Computed values

DFT (LDA) predicts that the (110) surface of TaOsSb [F-43m] (10.9 Å film) (remark: doubtful: it includes the strain energy of another functional's geometry) has a specific surface energy of 2.38 J m⁻².
DFT (PBEsol) gives the point defect Nb<sub>V</sub> in calcium vanadium boride (CaVB<sub>4</sub>) [P6/mmm, hexagonal] (substituted fraction x = 1/4) a DOS within ~0.4 eV of E<sub>F</sub> of 0.322 states/eV per atom.
DFT (PBEsol) predicts that potassium sodium mercury bromide (KNaHg<sub>2</sub>Br<sub>6</sub>) [R-3, rhombohedral] has a lowest zone-centre optic mode frequency (negative when imaginary) of 30.52 cm⁻¹.
WC gives the (110) face of calcium lanthanum sulfide (CaLaS<sub>2</sub>) [P4/mmm, tetragonal] (17.2 Å slab) (remark: doubtful: it includes the strain energy of another functional's geometry) a specific surface energy of 0.59 J m⁻².
AM05 predicts that the Ga-Mg-Bi compound GaMgBi<sub>2</sub> [P4/mmm, tetragonal] (remark: doubtful) has a DOS within ~0.4 eV of E<sub>F</sub> of 0.457 states/eV per atom.
vdW-DF2 gives the W-Mo compound W<sub>5</sub>Mo<sub>3</sub> [R32, rhombohedral] (remark: doubtful) a DOS within ~0.2 eV of E<sub>F</sub> of 0.422 states/eV per atom.
r²SCAN+SOC gives the (110) surface of BaAg2Sb2 [P4/nmm] (7.2 Å film) a DOS within ~0.2 eV of E<sub>F</sub> of 0.534 states/eV per atom.
DFT (r2SCAN) gives the neutral point defect Fe<sub>Ni</sub> (site 4 of 4) in Fe-Co-Ni compound Fe<sub>4</sub>CoNi<sub>7</sub> [P-1, triclinic] (24-site supercell, all Δμ = 0 relative to the elemental phases) an energy of formation of 0.01 eV.
hybrid DFT (HSE06) predicts that the point defect Li<sub>Mg</sub> in calcium magnesium ruthenium oxide (Ca<sub>2</sub>MgRuO<sub>6</sub>) [C2/m, monoclinic] (substituted fraction x = 1/4) has a DOS within ~0.4 eV of E<sub>F</sub> of 0.115 states/eV per atom, a spin polarisation in the vicinity of the Fermi level of 97.50 %, a M<sub>tot</sub> per cell of 7 Bohr magnetons and a highest spin magnetic moment among all atomic sites of 1.160 Bohr magnetons.
DFT (r2SCAN) predicts that the point defect Ta<sub>Ca</sub> (18-fold site) in Ca-Pt-Zn compound Ca<sub>3</sub>Pt<sub>4</sub>Zn<sub>7</sub> [P-1, triclinic] (substituted fraction x = 1/6) has an average of the 18 shortest interatomic distances from the doping site of 3.250 Å and a change in average atomic volume of -1.822 %.
hybrid DFT (HSE06) predicts that the neutral point defect Li<sub>i</sub> in indium gallium aluminum arsenide (InGa<sub>2</sub>AlAs<sub>4</sub>) [I-42m, tetragonal] (32-site supercell, all Δμ = 0 relative to the elemental phases) (remark: doubtful: it includes the strain energy of another functional's geometry) has an energy of formation of 0.51 eV.
AK13 gives the point defect Al<sub>B</sub> in B<sub>2</sub>MnO<sub>6</sub>Ti [R-3, rhombohedral] (25% Al substitution) a M<sub>tot</sub> per cell of 10 Bohr magnetons and a highest spin magnetic moment among all atomic sites of 4.667 Bohr magnetons.
MACE-MPA-0 (machine-learned potential) gives As<sub>4</sub>Ca<sub>3</sub>P<sub>2</sub>Sr<sub>3</sub> [P-62m, hexagonal] an arithmetic mean of the Voigt and Reuss shear moduli of 27.56 GPa, a Young's modulus (Voigt–Reuss–Hill average) of 69.10 GPa, an elastic stiffness constant C<sub>11</sub> of 82.26 GPa, an elastic stiffness constant C<sub>12</sub> of 34.39 GPa, an elastic stiffness constant C<sub>13</sub> of 23.39 GPa and an elastic stiffness constant C<sub>33</sub> of 94.17 GPa.
DFT (r2SCAN) gives the Y-Sc-Ir compound YSc<sub>2</sub>Ir<sub>3</sub> [P4/mmm, tetragonal] (remark: doubtful) a DOS within ~0.2 eV of E<sub>F</sub> of 0.276 states/eV per atom.
PET-OMat-S (machine-learned potential) gives Ba<sub>2</sub>Mg<sub>4</sub>STe<sub>5</sub> [C2, monoclinic] a formation energy per atom of -1.18 eV per atom.
r²SCAN+D4 predicts that cesium cadmium sulfide (Cs<sub>2</sub>CdS<sub>2</sub>) [Ibam, orthorhombic] has a calculated width of the largest electronic gap close to E<sub>F</sub> of 2.803 eV and a calculated highest occupied to lowest unoccupied eigenvalue gap of 2.803 eV.
DFT (PBEsol) predicts that the neutral point defect v<sub>Rb</sub> (4-fold site) in rubidium nickel oxide (Rb<sub>4</sub>NiO<sub>4</sub>) [C2/m, monoclinic] (36-atom simulation cell) has an average outward breathing displacement of the defect's nearest neighbours of 0.127 Å and a maximum displacement of a host atom from its unrelaxed position of 0.507 Å.
HSEsol predicts that the neutral point defect v<sub>Ca</sub> (5-fold site) in Ca-Pt compound Ca<sub>4</sub>Pt<sub>3</sub> [R-3m, rhombohedral] (28-atom simulation cell) has a DOS within ~0.4 eV of E<sub>F</sub> of 0.278 states/eV per atom.
DFT (r2SCAN) gives the V-Mn-Al compound V<sub>12</sub>MnAl<sub>3</sub> [Pmmm, orthorhombic] a unit-cell parameter a of 4.726 Å, a b-axis lattice constant of 4.747 Å and a lattice parameter c of 9.502 Å.
hybrid DFT (HSE06) gives the Ag-Al-Ga compound Ag<sub>4</sub>AlGa [P321, trigonal] a DOS within ~0.4 eV of E<sub>F</sub> of 0.259 states/eV per atom and a formation energy referenced to the P-62m phases of Ag<sub>2</sub>Al and Ag<sub>2</sub>Ga of 0.863 meV atom⁻¹.
r²SCAN0 predicts that magnesium copper tin telluride (MgCu<sub>2</sub>SnTe<sub>4</sub>) [I-42m, tetragonal] (remark: doubtful) has a calculated width of the largest electronic gap close to E<sub>F</sub> of 1.635 eV.
DFT (PBEsol) predicts that the Sc-Mn-Ga compound ScMn<sub>2</sub>Ga<sub>4</sub> [I4/mmm, tetragonal] has a unit-cell parameter a of 6.314 Å and a lattice parameter c of 5.115 Å.
HSE06+D3(BJ) gives Ga<sub>8</sub>SSe<sub>3</sub>Te<sub>4</sub> [P1, triclinic] a calculated width of the largest electronic gap close to E<sub>F</sub> of 1.163 eV and a calculated highest occupied to lowest unoccupied eigenvalue gap of 1.163 eV.
SCAN+rVV10 gives Sb substituting for Sn (6-fold site) in CaSn2O4 [Imma] (1 in 8) (remark: doubtful: it includes the strain energy of another functional's geometry) a ΔE<sub>sub</sub> of 1.94 eV.